Calculated properties

We ran PBEsol + Landauer transport on the bcc Mo(110) / B20 CoSi(001) junction (listed from the bottom up, matched at 8:3 surface cells, strained by up to 2.2%, each crystal's close-packed rows turned from the last one's by 10°) (remark: the same calculation in r2SCAN missed its lab check on sharp joins of pure metals; an idealized interface; sensitive to the cell, as the crystal has few channels; its magnetic state is unsure) and found that its area-specific resistance is 20.2 fΩ m², its 1 − T̄ for electrons incident from the lower Mo (T̄ = mean transmission probability) is 97.0 %, its mean electron reflection probability for incidence from the upper CoSi is 50.2 % and its Landauer conductance per unit area is 0.03647 ×10¹⁵ S/m².
When one impact of a neutral 5 eV F atom on pristine Cu(111) (impact along the surface normal, target point offset 0.1 Å from the highest Cu, initial lateral distances 0.10 Å to top Cu and 1.36 Å to subsurface Cu (2.1 Å deep), substrate temperature 0 K, depths referenced to the highest host atom, positive inward) is calculated with r2SCAN molecular dynamics (remark: the total energy wasn't well conserved; one trajectory, not a mean), the kinetic energy of the projectile at t = 1.1 fs is 6.91 eV, the kinetic energy of the projectile at t = 8.4 fs is 8.10 eV, the kinetic energy of the projectile at t = 15.2 fs is 7.16 eV, the kinetic energy of the projectile at t = 20.1 fs is 0.25 eV, the kinetic energy of the projectile at t = 29.2 fs is 3.28 eV and the kinetic energy of the projectile at t = 40.9 fs is 2.40 eV.
We ran transition-state theory on optB88-vdW//r2SCAN+rVV10 (no better than guessing on published processes) on the initial uptake of tricarbonyl(2,3-dimethylbutadiene)ruthenium after the inhibitor butanethiol (100 Pa; a layer with a one-molecule gap in each cell wherever it stays) on clean TiN(100) vs. amorphous Si3N4 (4.3 NH2/nm², 4.3 NH/nm²) (partial pressure of the precursor: 10 Pa) (remark: r2SCAN+rVV10 missed its lab check on sticking probabilities; first steps on ideal surfaces, not a film's selectivity; one patch of a glass that a learned potential made; the slab has a lower form; this approach missed its lab check on selectivity; uptake on TiN(100) is rough) and found that its log10(rate on TiN(100) / rate on Si3N4) at 350 °C is -13.9.
We ran RPBE//rev-vdW-DF2 on the reaction Ni(CH3N(CH2)CH2CH2N(CH3)CH3)Cl2* → NiCl2* + CH3N(CH2)CH2CH2N(CH3)CH3* on Ni/Si-terminated NiSi(111) (remark: the barrier may be far too high, as the path may not begin at the reactant's lowest pose; no saddle, as the path falls straight to the products) and found that its barrier along the proposed path, relative to the adsorbed reactant is 0.30 eV.
We ran rev-vdW-DF2//r2SCAN+rVV10 on the reaction MoOCl4 → MoOCl3* + Cl* at a full inhibitor layer of acetylacetone (enol) (bound by Hacac → C5H7O2* + ½ H2; 3.4 per nm²) on bare TiN(100) (1.78 nm² cell) (remark: not checked against measurements; its electronic state is in doubt; the adsorbed precursor is ionized, so this holds only at about one per cell) and found that its barrier height measured from the adsorbed state is 1.68 eV.
When substitutional Be on the Zr site in t-zirconium oxide (μi = μi(pure element) for every species) is calculated with rev-vdW-DF2 with HSE06 band edges (remark: not checked against measurements), the defect formation enthalpy with the Fermi energy at midgap is 5.30 eV and the thermodynamically stable charge state at EF = E_VBM + Eg/2 is -2 e.
When the reaction Ge-O + H2O → Ge-OH + H-O of one molecule with one Ge-O bond in GeO2 (amorphous) (at one 1.77 Å bond picked for a low transition state and for a low product, with the attacked Ge bonded to 4 O, and the leaving O to 2 Ge at an angle of 114° to the bond, at the transition state) is calculated with r2SCAN+rVV10 (remark: a learned potential made the glass), the imaginary-mode wavenumber with the rest of the host held rigid is 898 cm-1, the Ge···O separation of the attacked centre and the leaving atom is 2.06 Å, the distance between the attacked Ge and the O of the molecule is 1.89 Å, the interatomic distance between the reacting molecule's O and the migrating H is 1.21 Å and the distance d(O–H) between the leaving and transferred atoms is 1.23 Å.
When the gas-phase dissociation MoO2Cl(OMe)⁺ → MoOCl(OMe) + O⁺ is calculated with ωB97M-V//ωB97X-D3(BJ) (remark: not checked against measurements), the dissociation energy (T = 0 K) is 9.07 eV.
When SiI3CH2CHCH2 on the Si-terminated IrSi(011) surface (axes b < a < c) is calculated with detailed balance with unit sticking on optB88-vdW//rev-vdW-DF2 (remark: the same calculation in rev-vdW-DF2 missed its lab check on binding energies), the log10 of the rate constant for desorption in s⁻¹ at 200 °C is 4.9, the log10 of the rate constant for desorption in s⁻¹ at 300 °C is 7.5 and the log10 of the rate constant for desorption in s⁻¹ at 400 °C is 9.3.
When Mg in an interstitial position in ferroelectric orthorhombic hafnium dioxide is calculated with r²SCAN, the minimum Mg–O interatomic distance in charge state +2 is 1.89 Å, the minimum Mg–O interatomic distance in charge state +1 is 1.91 Å and the minimum Mg–O interatomic distance in charge state 0 is 1.91 Å.
We ran PBEsol + a wind-force scattering model on the jump of one host Cu atom into a neighboring Cu vacancy in intermetallic Cu3Al (space group Pmmn) (initial site Cu 2b, final site Cu 4e, d = 2.57 Å, fractional Δr = (-0.5, -0.25, 0.17), b > a) (remark: the same calculation in r2SCAN missed its lab check) and found that its wind effective valence times resistivity, K, with the current parallel to the atomic jump (negative sign for a wind force along the electron flow) is -68 micro-ohm cm.
When the reaction Hf(NMe2)4 → C8H23HfN4* + H* (by C-H scission; Hf(NMe2)4 = tetrakis(dimethylamido)hafnium) at a full inhibitor layer of ethanol (bound by EtOH → C2H5O* + ½ H2; 5.7 per nm²), less one molecule per cell, on bare Ru(0001) (1.57 nm² cell) is calculated with rev-vdW-DF2//r2SCAN+rVV10 (remark: not checked against measurements; an unconfirmed saddle; the inhibitors move aside, over an unknown barrier), the apparent activation energy relative to the separated reactants is 0.35 eV, the barrier height measured from the adsorbed state is 0.62 eV and the ETS(inhibited) − ETS(uninhibited), each at its best site is 3.18 eV.
When the reaction [C2H3O2]* + MoOCl4 → Cl* + [C2H3O2]MoOCl3* at a full inhibitor layer of acetic acid (bound by AcOH + OH* → C2H3O2* + H2O; 5.4 per nm²), less one molecule per cell, on amorphous Al2O3 surface with an OH density of 7.2 nm⁻² (slab cell with a surface area of 1.11 nm²) is calculated with optB88-vdW//r2SCAN+rVV10 (remark: not checked against measurements; one patch of a glass that a learned potential made; the reference layer relaxed to a lower form; the slab has a lower form), the apparent activation energy relative to the separated reactants is 0.97 eV, the barrier height measured from the adsorbed state is 1.97 eV and the energy of the adsorbed products relative to the separated reactants is -0.10 eV.
We ran LDA on rutile-structured TiO2 with Ti-site Hf substitution (1 in 8 f.u.) (pseudomorphic (101) layer on IrO2, P-1 symmetry) (remark: not checked against measurements; for one orientation of the dopants) and found that its elastic strain energy relative to the stress-free state is 22.2 meV per formula unit, its mean in-plane stress (positive for tension) is -6.1 GPa, its in-plane epitaxial strain applied through basal lattice constant a (positive for tension) is -3.20 % and its in-plane film strain due to the mismatch in c (positive if tensile) is 6.23 %.
We ran r2SCAN+rVV10 on polar o-ZrO2 with 6.25% of the cations replaced by Ga and 1.56% of the O sites left vacant as compensation ((111) film, in-plane biaxial strain 0%, a single quasi-random Zr30Ga2O63 configuration) and found that its calculated density is 5.981 g cm⁻³ and its effective polar vibrational mode frequency is 280 cm-1.
We ran ωB97X-D3(BJ) on the metathesis reaction Nb(CH3)3Cl2 + Al(CH3)3 → Nb(CH3)4Cl + Al(CH3)2Cl in the gas phase and found that its entropy change of the reaction at 298 K and 1 bar is -6.7 J/(mol K) and its change in zero-point energy on reaction is 4.3 kJ mol⁻¹.